Calculated properties

formula; symmetry; system; theory; result
tetragonal K2PdF5; P4/mmm; -; r2SCAN+rVV10; volume 17.1 A^3/atom
tetragonal FeCo4Al3; P4/mmm; -; r2SCAN+DMFT at 600 K with a fixed double counting; share of the density of states projected onto magnetic ions at the poorer gap edge in dynamical mean-field theory (0 if there is no gap or a wide band sets it) 0.00 %
monoclinic RhSbAs; P2_1/c; -; r2SCAN+rVV10; magnetic moment per atom 0.00 μB/atom
orthorhombic NaLuTi2O6; Pmn2_1; -; DFT (r2SCAN); "volumetric mass density 6.01 g cm⁻³; ΔE vs. competing phases 1 meV per atom; atomisation energy per atom 6.48 eV per atom"
zinc aluminate spinel; Fd-3m; -; AFQMC on cohesion (with the RPA's size correction); "AFQMC atomization energy per atom 5.775 eV per atom; correlation share of E_coh 31 %"
Ti3C2N; P-3m1; -; DFT (r2SCAN); "volumetric mass density 5.07 g cm⁻³; ΔE vs. competing phases 7 meV per atom; atomisation energy per atom 7.01 eV per atom; density of states at the Fermi level 0.22 per eV per atom"
monoclinic CoH6C4O6; P2_1/c; -; r2SCAN+rVV10; "modulus of rigidity (G) 16 GPa; Young's modulus E 35 GPa"
MnAl5; C2/m; (13-1) surface; DFT (r2SCAN); surface energy per unit area 0.93 J/m²
cubic ordered Mg0.75Hg0.25Te; P-43m; -; r2SCAN+rVV10; "volumetric mass density 4.83 g cm⁻³; ΔE vs. competing phases 10 meV per atom; atomisation energy per atom 2.83 eV per atom"
cubic CePtSb; F-43m; -; hybrid DFT (HSE06); theoretical E_g 1.00 eV
Rh4InAs3; Imm2; -; DFT (r2SCAN); "modulus of rigidity (G) 65 GPa; Young's modulus E 173.1 GPa"
orthorhombic SrCaSi; Pnma; -; r2SCAN+rVV10; magnetic moment per atom 0.00 μB/atom